formula; symmetry; functional; lattice constant a [Å]; b lattice parameter [Å]; lattice constant c [Å]; calculated density [g/cm³]; average nearest-neighbor distance [Å]; β (conventional cell) [°]; experimental value
HfTiO4; P21/m; PBEsol; 5.605; 3.339; 7.181; 7.634; 1.970; 110.0; HfTiO4 (Pbcn): density = 7.21 g/cm³